DFT (r2SCAN) predicts that Ti2CrIr [P4/mmm] has a reflectance (450 nm) of 57 %, a reflectance (550 nm) of 55 %, a reflectance (633 nm) of 58 % and a reflectance (650 nm) of 58 %.

r²SCAN+rVV10 predicts that Cs2Ce2ZrSe6 [C2/m] has an energy above hull of 27 meV/atom, a cohesive energy of 4.84 eV/atom and a density of 4.76 g/cm³.

DFT (r2SCAN) gives monoclinic Sb$_{4}$O$_{5}$Br$_{2}$ [P2$_{1}$/c] a nearest neighbours (Sb–O) of 1.92 Å and a nearest neighbours (Sb–Br) of 2.96 Å.

DFT (r2SCAN) gives tetragonal SnGaMg$_{2}$La [I4mm] a quadrupole coupling size (Mg) of 2.56 MHz, a highest NQR line (Mg) of 0.692 MHz, a field gradient Vzz (Ga) of 3.96 ×10²¹ V/m², a field gradient's asymmetry (Ga) of 0.00, a quadrupole coupling size (Ga) of 16.4 MHz and a highest NQR line (Ga) of 8.20 MHz.

DFT (r2SCAN) gives monoclinic MoLaO$_{4}$Cl [P2$_{1}$/c] an energy above hull of 0.0 meV/atom, a cohesive energy of 5.96 eV/atom and a density of 4.93 g/cm³.

hybrid DFT (HSE06) predicts that triclinic C$_{16}$H$_{17}$IO$_{3}$ [P$\bar{1}$] has a calculated least direct gap of 4.31 eV, a calculated band gap with spin-orbit coupling of 4.29 eV and a calculated least direct gap with spin-orbit coupling of 4.29 eV.

DFT (r2SCAN) predicts that rhombohedral Ga$_{4}$CdAs$_{4}$Se [R3m] has a bulk over shear modulus of 1.76, a longitudinal sound speed of 4.69 km/s, a transverse sound speed of 2.67 km/s, a mean sound speed of 2.97 km/s, a Debye temperature of 307 K and a minimum lattice thermal conductivity of 0.67 W/(m K).

DFT (r2SCAN) gives La2Co2GaC [Immm] a magnetic moment of 0.00 μB/atom.

DFT (r2SCAN) predicts that tetragonal LaCaSi$_{4}$ [I$\bar{4}$m2] has a quadrupole coupling size (La) of 6.94 MHz and a highest NQR line (La) of 1.49 MHz.

DFT (r2SCAN) predicts that ScPtGaGe [Amm2] has a calculated band gap of 0.00 eV.

DFT (r2SCAN) gives tetragonal PdPr2RaO5 [P4/mbm] a distance to the next valence band of 0.00 eV.

r²SCAN+U+rVV10 gives monoclinic N$_{3}$H$_{12}$FeP$_{2}$O$_{6}$F$_{4}$ [P2$_{1}$/m] a magnetic moment of 0.00 μB/atom.